Q: What does SevenNet-0 (machine-learned potential) give for SrAu3Ni2 (space group P6/mmm, no. 191)?
A: The elastic stiffness constant C44 is 32.26 GPa, the Voigt-Reuss-Hill Poisson ratio ν_VRH is 0.357, the longitudinal sound speed in the polycrystalline material is 3.932 km s⁻¹, the transverse acoustic velocity vT in polycrystalline form is 1.854 km s⁻¹ and the Debye temperature (elastic) is 233.6 K.

Task: estimate the PET-OMAD-S (machine-learned potential) result for YSc2Au3 (space group P4/mmm, no. 123).
Answer: elastic stiffness constant C44 43.52 GPa, Voigt-Reuss-Hill Poisson ratio ν_VRH 0.337, longitudinal sound speed in the polycrystalline material 3.753 km s⁻¹, transverse acoustic velocity vT in polycrystalline form 1.860 km s⁻¹ and Debye temperature (elastic) 229.2 K